Computed values

As measured, unstrained Ta2C (P-3m1) has a band gap of 0 eV (a metal, no gap). α-Ta₂C (-0.8% (11-20) biaxial strain) was studied in SCAN+rVV10, where its calculated bandgap energy equals 0.00 eV.
Zn₂CdSe₃ (P3m1, #156) (at p = 4.5 GPa) was studied in GW (G0W0 from r2SCAN), where its calculated bandgap energy equals 2.17 eV.
GaRh₂Ta (P4/mmm, #123) (lattice parameters set to VRh₂Ga values) was studied in SOGGA, where its calculated bandgap energy equals 0.00 eV.
AgTaGe₂ (P4/nmm, #129) was studied in r2SCAN+SOC, where its calculated bandgap energy equals 0.00 eV.